Calculated properties

RuGe2Al6 (P-62m) by r²SCAN+SOC -> density of states N(E) averaged over approximately EF ± 0.2 eV 0.270 states/eV per atom
Pd2CoAu (#123) by WC -> density of states N(E) averaged over approximately EF ± 0.2 eV 0.877 states/eV per atom, Fermi-surface average of vF 3.528 10⁵ m/s, spin polarization near the Fermi level -65.17 %, largest local magnetic moment (spin contribution) 2.042 Bohr magnetons
TiMn2Ga (#225), biaxially strained by -1.2% in the (001) plane by r2SCAN (remark: doubtful) -> density of states N(E) averaged over approximately EF ± 0.2 eV 0.722 states/eV per atom, Fermi-surface average of vF 4.067 10⁵ m/s, spin polarization near the Fermi level -25.33 %, largest local magnetic moment (spin contribution) 3.215 Bohr magnetons, energy relative to the unstrained structure 1.638 meV/atom, average in-plane stress (tensile positive) -1.411 GPa
WNi6Zn (#123) by LDA -> density of states N(E) averaged over approximately EF ± 0.2 eV 0.274 states/eV per atom
FeB-type titanium monosilicide (#62) by r²SCAN+rVV10 -> density of states N(E) averaged over approximately EF ± 0.2 eV 0.276 states/eV per atom
ZrTiPdIn (#99) by PBEsol -> density of states N(E) averaged over approximately EF ± 0.2 eV 0.990 states/eV per atom, Hill shear modulus 45.36 GPa, Young's modulus (Voigt–Reuss–Hill average) 121.2 GPa, elastic modulus C11 155.3 GPa, elastic modulus C12 88.89 GPa, elastic modulus C13 114.9 GPa
Pd (Fm-3m), +1.6% uniaxial strain along [111] by HSE06 -> density of states N(E) averaged over approximately EF ± 0.2 eV 1.482 states/eV per atom, Fermi-surface average of vF 3.797 10⁵ m/s, energy relative to the unstrained structure 1.485 meV/atom, axial stress under uniaxial loading (tensile positive) 2.108 GPa
Y6AlGaN2 (Fm-3m), +2.25% shear strain between [110] and [001] by PBEsol -> density of states N(E) averaged over approximately EF ± 0.2 eV 0.380 states/eV per atom, energy relative to the unstrained structure 2.147 meV/atom, shear stress component 1.465 GPa
Cu2In2Sb (#164) by HSE06 -> density of states N(E) averaged over approximately EF ± 0.2 eV 0.368 states/eV per atom
γ′-TaCo3, +1.5% (001) biaxial strain, out-of-plane dimension fixed by HSE06 -> density of states N(E) averaged over approximately EF ± 0.2 eV 0.351 states/eV per atom, Fermi-surface average of vF 4.313 10⁵ m/s, energy relative to the unstrained structure 9.954 meV/atom, average in-plane stress (tensile positive) 8.808 GPa
cobalt monoboride (#194) by HISS -> density of states N(E) averaged over approximately EF ± 0.2 eV 0.102 states/eV per atom
ZrPb2S3Se3 (#156) by r²SCAN+SOC -> density of states N(E) averaged over approximately EF ± 0.2 eV 0.103 states/eV per atom
sodium (#229), biaxially strained by -1.5% in the (111) plane by HSE06 -> density of states N(E) averaged over approximately EF ± 0.2 eV 0.401 states/eV per atom, Fermi-surface average of vF 12.25 10⁵ m/s
tricopper antimonide (#139), with the lattice vectors of Ni3Sb by MS-PBEl -> density of states N(E) averaged over approximately EF ± 0.2 eV 0.344 states/eV per atom, Fermi-surface average of vF 8.615 10⁵ m/s
YTi2Rh3 (P4/mmm), on the lattice of YHf2Rh3 by LDA -> density of states N(E) averaged over approximately EF ± 0.2 eV 0.946 states/eV per atom
Y2Sc6O (#225) by HLE17 -> density of states N(E) averaged over approximately EF ± 0.2 eV 1.560 states/eV per atom
In2ZrTi (P4mm) by WC -> density of states N(E) averaged over approximately EF ± 0.2 eV 0.880 states/eV per atom, Fermi-surface average of vF 3.030 10⁵ m/s
copper germanium telluride (#44), biaxially strained by +1% in the (010) plane by HSE06 -> density of states N(E) averaged over approximately EF ± 0.2 eV 0.072 states/eV per atom, energy relative to the unstrained structure 1.779 meV/atom, average in-plane stress (tensile positive) 1.025 GPa
In3B2NAs4 (R3m) by r²SCAN+SOC -> density of states N(E) averaged over approximately EF ± 0.2 eV 0.120 states/eV per atom
YNiP (#194) by r2SCAN -> density of states N(E) averaged over approximately EF ± 0.2 eV 0.482 states/eV per atom
YNb2Ni2 (#139) by PBEsol -> density of states N(E) averaged over approximately EF ± 0.2 eV 1.407 states/eV per atom
TiV2Ga4 (#139) by HSE06 -> density of states N(E) averaged over approximately EF ± 0.2 eV 0.262 states/eV per atom, Hill shear modulus 96.34 GPa, Young's modulus (Voigt–Reuss–Hill average) 237.1 GPa, elastic modulus C11 258.6 GPa, elastic modulus C12 128.1 GPa, elastic modulus C13 67.01 GPa
molybdenum phosphide (#194) by PBEsol -> density of states N(E) averaged over approximately EF ± 0.2 eV 0.432 states/eV per atom
Ca2HfZrSbP3 (#6), pressure: 4 GPa by SCAN+rVV10 -> density of states N(E) averaged over approximately EF ± 0.2 eV 0.158 states/eV per atom